Computed values

## Hf2MgNi9 (P4/mmm, No. 123), (001)-plane biaxial strain: +1.6%
PET-OMat-S (machine-learned potential) results
energy relative to the unstrained cell: 4.014 meV/atom
mean in-plane stress, positive in tension: 3.112 GPa